DFT results

crystal & symmetry & functional & computed energy gap [eV] \\
\hline
ordered CdSe$_{0.8}$S$_{0.2}$ & P3m1 & G0W0 with spin-orbit coupling & 1.7 \\
Sc3Cu4Ge4 & Immm & r2SCAN meta-GGA & 0.0 \\
MgPtSn & F-43m & r2SCAN meta-GGA & 0.0 \\
KAlTe$_2$ & I4/mcm & evGW0 & 3.3 \\
EuHg$_3$ & P6$_3$/mmc & r2SCAN meta-GGA & 0.0 \\
CsSnSeS$_2$ & P$\bar{1}$ & r2SCAN+rVV10 & 1.8 \\
Th$_2$SiN$_2$ & I4/mmm & r2SCAN meta-GGA & 0.0 \\
Na$_5$IO$_6$ & C2/m & HSE06 hybrid DFT & 4.0 \\